Rh (rhodium) in Fm-3m, #225, decohesion at a (111) layer of aluminum atoms substituting for rhodium, Al coverage 4.0 atoms nm⁻² or 1 per 4 primitive 1×1 cells, no net cell charge, cleavage through a 2.19 Å interlayer gap by r2SCAN meta-GGA (remark: this method missed its lab check) -> relaxed ΔW_sep per Al atom (bulk-to-surface E_seg, negative if embrittling) -0.08 eV, relative change in relaxed W_sep vs. the pure crystal -1.1 %
clean (100) surface of TiN, MoF6 adsorbed on a full inhibitor layer of butanal (bound by butanal → C4H7O* + ½ H2; 5.6 per nm²), less one molecule per cell,, cell footprint 1.78 nm² by optB88-vdW//r2SCAN+rVV10 (remark: not checked against measurements) -> E_ads of the molecule (negative = bound) -3.26 eV
the reaction MoO2Cl2(g) + 3 SiH4(g) → Mo(s) + SiCl2(g) + 2 SiO(g) + 6 H2(g) by ωB97M(2) with measured sublimation enthalpies (remark: the same calculation in ωB97M-V missed its lab check) -> reaction enthalpy ΔH at T = 298 K 2.22 eV
InGaZnO4 (IGZO) in P2/m, #10, F_{O}–Mg_{Zn} complex, Ga and Zn ordered in rows, charge +1, on the O site with 1 Zn at 1.98 Å and 3 In at 2.15 to 2.17 Å, atom: O with 2 Ga at 1.89 Å, 1 Mg at 1.95 Å and 1 Zn at 2.40 Å, 2.0 Å from the defect by r2SCAN meta-GGA -> net Bader charge on O in the ground state -1.37 e, Δq_Bader(O) relative to the pristine bulk -0.07 e
O vacancy with added N near the amorphous SiO2/amorphous InGaZnO4 interface, 0.7 Å into the a-InGaZnO4 from interface 2 by HISS (remark: one site in one model; a lower structure may be missing; not checked against measurements) -> detachment energy of nitrogen as a free atom, with the charge state staying at +2 1.84 eV, E_b(N) at E_F = midgap of a-InGaZnO4 (vs. free N atom, E_b > 0 means bound) 1.84 eV, E_b(N) at E_F = E_C of a-InGaZnO4 (vs. free N atom, E_b > 0 means bound) 5.42 eV
a-In–Ga–Zn–O with cation ratio In:Ga:Zn = 1:2:1, In atom (neighbours O at 2.05, 2.09, 2.13, 2.19, 2.23 and 2.59 Å; nearest metal Ga at 2.79 Å; 4.06 Å from the defect) at interstitial H (charge 0; as H on metal; nearest metals Zn at 1.7 Å, Ga at 2.3 Å, Ga at 2.6 Å, Ga at 2.9 Å and Ga at 3.0 Å) by r2SCAN meta-GGA (remark: a learned potential made the glass; this form is never the stable one in HSE06) -> local s spin magnetization inside the PAW sphere -0.001 electrons, p contribution to the atom's net spin in its projector augmented-wave (PAW) sphere 0.001 electrons, d-orbital spin population in the atom's PAW sphere 0.001 electrons
OH/H-terminated Si(100)-(2×1), one OH and one H per dimer with the OH all on one side of the row, with 1.7 OH per nm² replaced by Cl, reaction OH(surface) + 1/2 Cl2(g) → Cl(surface) + 1/2 O2(g) + 1/2 H2(g), simulation cell with a 1.18 nm² cross-section parallel to the surface by HSE06//r2SCAN+rVV10 (remark: r2SCAN+rVV10 missed its lab check on metals) -> mean ΔE_rxn from zero up to this coverage 1.43 eV
reaction 13 Al(CH3CH(CH2)CH3)3(g) + 3 TiBr4(g) → Ti3Al(s) + 12 Al(CH3CH(CH2)CH3)2Br(g) + 15/2 CH3CH(CH3)CH3(g) + 15/2 CH3C(CH2)CH3(g) by ωB97M-V with measured sublimation enthalpies and rev-vdW-DF2's formation energy of the solid (remark: this method missed its lab check) -> reaction enthalpy ΔH at T = 298 K -4.17 eV
gaseous InCl(NEtMe), name: chloro(ethylmethylamido)indium by PBE0-D3(BJ)//ωB97X-D3(BJ) (remark: not checked against measurements; the ion is at best metastable) -> IP_ad (cation rearranges during geometry optimization) 7.06 eV
SiC (silicon carbide) in P6_3mc, #186, Cu occupying an interstitial site at a (4,1) stacking fault lying in the (0001) plane, 4H polytype, Zhdanov notation read towards the Si face, charge state +1 by r2SCAN (VASP) -> Bader charge of Cu at the lowest-energy site in or adjacent to the fault 0.3 e, d_min(Cu–C) at the lowest-energy site in or beside the fault 1.962 angstrom, net atomic charge of Cu from Bader analysis, far from the fault 0.3 e, shortest Cu–C bond length far from the fault 1.962 angstrom
ZrCl4(ads) on bare cubic-phase TaN(100), distorted, undissociated, 0.65 molecules/nm² by r2SCAN+rVV10 (remark: this method missed its lab check; the thin slab distorts; the surface is metastable, as it has a lower form) -> E_ad (negative values indicate attraction to the surface) -4.63 eV
NH2/NH-terminated amorphous Si3N4 (4.3 NH2/nm², 4.3 NH/nm²), reaction N-H* + HfCl4 → N-HfCl3* + HCl at a full inhibitor layer of dichlorodimethylsilane (bound by SiMe2Cl2 + H* → SiC2H6Cl* + HCl; 2.6 per nm²), supercell area 1.16 nm², p_gas = 10 Pa by transition-state theory on optB88-vdW//r2SCAN+rVV10 (remark: not checked against measurements; its edge-sharing tetrahedra may be unusually reactive; one patch of a glass that a learned potential made; the slab has a lower form; with estimated vibrations) -> activation energy of the reaction from the adsorbed state, from the local Arrhenius slope at 250 °C 1.48 eV, log10 of the rate constant from the adsorbed state in s⁻¹ at 250 °C -1.2, log10 of the reverse rate constant in s⁻¹ at 250 °C 3.6, common logarithm of k_des in s⁻¹ for the volatile product at 250 °C 12.7, log10 of the reactive uptake coefficient at 250 °C -13.6
wurtzite AlN co-doped with Zn (8.33% of cation sites) and Zr (8.33% of cation sites), (0001) thin film under -2% biaxial strain, one quasirandom Al40Zn4Zr4N48 supercell by DFT-LDA (remark: the same calculation in r2SCAN+rVV10 missed its lab check) -> ε_xx^∞ (x ⊥ c) 5.02, ε∞ (E ∥ c) 5.38
a-In–Ga–Zn–O with cation ratio In:Ga:Zn = 1:1:2, O atom (neighbours Ga at 1.82 Å (which has 4 O), Zn at 1.92 Å (4 O), Zn at 1.95 Å (3 O); 3.47 Å from the defect) at an O vacancy (charge 0; the missing O was bonded to 2 In and 2 Zn; nearest metals Zn at 1.7 Å, In at 2.2 Å, In at 2.6 Å, Zn at 3.0 Å and Ga at 3.1 Å), broadening width 1 eV, energies corrected to reproduce the experimental peak in ZnO by r2SCAN with a full core hole (remark: not checked against measurements; a learned potential made the glass) -> cross section at the 1st of 2 maxima in the O K-edge NEXAFS spectrum 0.87 Mb, σ_peak (O K-edge, 2nd of 2 peaks) 1.02 Mb
monoclinic hafnium oxide, F_{O}–V_{O} complex, 4-fold Hf-coordinated O site (mean distance 2.20 Å) and 3-fold Hf-coordinated O site (mean distance 2.08 Å), total magnetic moment 1 μB for q = 0 and 0 μB for q = -1 by HISS + one-dimensional multiphonon theory with HSE06 coupling (remark: near or past the s-wave limit, so it only shows fast capture; such values missed their lab check badly, and real capture can be far faster) -> σ_n(T = 300 K) for direct multiphonon capture of an electron at a defect of charge 0 1.3e-14 cm²
amorphous SiC:H with a hydrogen content of 42 at.% (simulation cell Si40C44H60), one CH4 molecule, site of lowest insertion energy in one supercell, nearest atom of the unperturbed glass 2.35 Å from its center, tightest contact H–H 1.90 Å, thermal motion neglected by r2SCAN+rVV10 (remark: the glass is a bond-switching model) -> harmonic wavenumber ν̃ of the 7th highest guest mode in a rigid glass matrix 1310 1/cm, harmonic wavenumber ν̃ of the 8th highest guest mode in a rigid glass matrix 1310 1/cm, harmonic wavenumber ν̃ of the 9th highest guest mode in a rigid glass matrix 1300 1/cm, harmonic wavenumber ν̃ of the 10th highest guest mode in a rigid glass matrix 310 1/cm, harmonic wavenumber ν̃ of the 11th highest guest mode in a rigid glass matrix 210 1/cm, harmonic wavenumber ν̃ of the 12th highest guest mode in a rigid glass matrix 180 1/cm
amorphous SiO2 with a surface OH concentration of 4.1 × 10¹⁴ cm⁻², etch step (*O)SiF3 + HF(g) → *OH + SiF4(g) (HF breaking the last Si-O back bond; once the site has reacted with 2 HF), initial bond lengths at one Si site: Si–F 1.56, 1.57, 1.57 Å, Si–O 1.60 Å, cell area 1.45 nm² by rev-vdW-DF2//r2SCAN+rVV10 (remark: not checked against measurements; a better way to the gas may need less; one patch of a glass that a learned potential made; one site of one small amorphous model; the surface is metastable, as it has a lower form) -> energy change on desorption of the gaseous product 0.31 eV
amorphous SiO2 on the (010) surface of β-Ga2O3, Ga atom (bonded to 4 O at 1.78 to 1.86 Å; 0.6 Å into the β-Ga2O3 from the interface) in a stack by HSE06 ΔSCF (remark: atoms' shifts narrowly missed their lab check; one small model of the interface) -> Ga 2p core-electron binding energy (CEBE) minus its mean inside the β-Ga2O3 -0.07 eV
diamond (carbon), N_{C}–V_{C} complex, charge -2, spin 1/2, about Cs symmetry, nucleus: N with 3 C at 1.46 Å, part of the defect, 2.73 Å from the atom with the most spin by DD-PBE0 on HSE06 geometries -> isotropic part of the nitrogen-14 hyperfine tensor -2.30 MHz, ¹⁴N anisotropic hyperfine constant b (A∥ = a + 2b) -0.17 MHz, ¹⁴N nuclear quadrupole coupling constant -7.38 MHz, local spin population from Voronoi analysis 0.005 electrons
clean (0001) surface of hexagonal La2O3, O atom (in C2H3O2; bonded to C, and to 2 La of the surface; one of 2 alike) of reacted acetic acid (split into C2H3O2 (on La) and H (on O)), at a coverage of 0.83/nm² by r2SCAN ΔSCF on r2SCAN+rVV10 geometries (remark: not checked against measurements; other products may be lower; a little less sure, as it converged slowly) -> chemical shift ΔE_b of the oxygen 1s binding energy relative to oxygen bonded to carbon in AcOH vapour -1.87 eV, final-state relaxation contribution to the O 1s chemical shift from oxygen bonded to carbon in the free AcOH molecule -1.88 eV
SiO2 on the polar faces of 4H-SiC (model 4), C atom (bonded to 2 H at 1.08 to 1.09 Å and 2 C at 1.60 Å; bonded to the added H; 0.6 Å into the 4H-SiC from the interface at the Si face (0001) of 4H-SiC) at a regular C-C bond with added H (charge -1; 0.5 Å into the 4H-SiC from the interface at the Si face (0001) of 4H-SiC) in a stack by HSE06 ΔSCF (remark: atoms' shifts narrowly missed their lab check; one small model of the interface; the named bond stays whole, and another breaks) -> C 1s binding energy shift with respect to the same atom without the defect -1.86 eV
Sr + Pd system (two neutral atoms in free space), lowest electronic state found, relative to the separated-atom limit by scalar-relativistic CCSD(T) (remark: not checked against measurements) -> pair potential V(r) at r = 1.8 Å 2.459 eV, pair potential V(r) at r = 2 Å -0.579 eV, pair potential V(r) at r = 2.2 Å -1.711 eV
a free-standing (010) film of 5 cation layers cut from polar orthorhombic (Pca21) ZrO2, polar axis c, bare by r2SCAN+rVV10 (remark: not checked against measurements; it may have no barrier to the lower form; only metastable) -> CN_eff (cation layer 1 from the higher-E_vac side) 5.0, CN_eff (cation layer 2 from the higher-E_vac side) 6.0, CN_eff (cation layer 3 from the higher-E_vac side) 6.2, CN_eff (cation layer 4 from the higher-E_vac side) 6.3, CN_eff (cation layer 5 from the higher-E_vac side) 4.9
one Nb atom on a perfect GaS monolayer without a substrate by r2SCAN+rVV10 (remark: not checked against measurements; the top is a crossing of two electronic states; a trap on the path costs more to leave; the highest hop lies on one face, not in the crossing) -> energy barrier for passing through the monolayer from the landing site 0.11 eV
lanthanum ruthenium silicide LaRu2Si2 in I4/mmm, #139, r²SCAN geometry by HSE06 + Boltzmann transport with a constant mean free path (remark: the same calculation in r2SCAN missed its lab check; so anisotropic that a polycrystal's value can lie far from the mean) -> initial slope dρ_H/dB of the ordinary Hall resistivity for B ∥ a at 295 K (negative if electron-like) 2.71 ×10⁻¹⁰ m³/C, ordinary part of the weak-field Hall coefficient at 295 K for H//c (R_H < 0 if electron-like) 2.52 ×10⁻¹⁰ m³/C, low-field ordinary Hall constant at 295 K, averaged over field directions (positive if hole-like) 2.65 ×10⁻¹⁰ m³/C
the aqueous cleavage of the Si-N bond of Si(OH)F2-NHSiH3 (a cluster model of silicon nitride) by F⁻, 3 further explicit waters, etchant at 1 mol/L, associative path by PBE0-D3(BJ)/SMD//B3LYP-D4 (remark: this method missed its lab check; the change with temperature is unreliable; ωB97M-V's Si-N barriers are far below those from measured etch rates) -> log₁₀(k_TST/s⁻¹) per bond (80 °C, [etchant] = 1 M) 3.7
one Re atom on free-standing monolayer 1H-MoS2 with a 21.8° tilt boundary of pentagons and heptagons, with Mo-Mo bonds by rev-vdW-DF2 on r2SCAN+rVV10 geometries (remark: not checked against measurements; the saddle is unconfirmed; leaving the opening costs more) -> energy barrier for passing through the monolayer from the landing site 0.73 eV
reaction 2 NH2* → NH3* + NH* on Mo/N-terminated β-Mo2N(001) by harmonic transition-state theory on optB88-vdW//rev-vdW-DF2 (remark: the same calculation in rev-vdW-DF2 missed its lab check on barriers; the program warned about an electronic state; the barrier may be too low, as DFT didn't follow the whole path) -> log₁₀(k_−1/s⁻¹), reverse step, per site with θ = 1 for each reacting adsorbate, T = 300 °C 6.4
F on O's site in amorphous In-Ga-Zn oxide (In:Ga:Zn = 2:2:1), at an O site originally bonded to In at 2.12 Å, Zn at 2.13 Å, In at 2.19 Å, In at 2.25 Å, Fermi level at the conduction band minimum, against ½F2 and ½O2 by HISS (remark: a learned potential made the glass; not checked against measurements; one site in one model; includes a lasting rearrangement of the glass) -> formation energy in charge state -1 0.29 eV
AlN(0001), with NH2 on three in four of the top Al atoms and NH3 on the rest, reaction Mo(C6H6)2 → Mo(C6H6)* + C6H6, 1.00 nm² cell by rev-vdW-DF2//r2SCAN+rVV10 (remark: r2SCAN+rVV10 missed its lab check on barriers; a lower path may exist; a structure isn't fully relaxed; from a constrained structure, not a true saddle; the polar slab has an unscreened field) -> E_TS relative to the separated reactants 1.54 eV
am-Ga2O3, Ga atom (bonded to 5 O; 3.32 Å from the defect) at an O vacancy holding one H (charge -1; as H on metal; the missing O was bonded to 3 Ga; nearest metals Ga at 1.1 Å, Ga at 1.6 Å, Ga at 2.5 Å, Ga at 3.1 Å and Ga at 3.4 Å) by r2SCAN meta-GGA (remark: not checked against measurements; a learned potential made the glass; metals trap two of the electrons, and in HSE06 such forms are almost never as stable as charge +1; without the cell's charged background, about 0.2 eV higher per unit of positive charge; with the core hole its sign may differ) -> initial-state Ga 1s binding energy relative to the average for gallium in the defect-free film 0.14 eV, initial-state ΔBE(Ga 1s) vs. the same atom without the defect 0.17 eV
a-In–Ga–Zn–O with cation ratio In:Ga:Zn = 1:3:2, Ga atom (bonded to 4 O; 3.67 Å from the defect) at an O vacancy (charge 0; the missing O was bonded to 3 Ga; nearest metals Ga at 1.4 Å, Ga at 1.6 Å, Ga at 3.3 Å, Zn at 3.3 Å and Zn at 3.3 Å) by HSE06 on r2SCAN geometries (remark: such values missed their lab check; a learned potential made the glass; the sign means little, as η is near 1) -> ⁷¹Ga quadrupolar coupling constant C_Q 8.0 MHz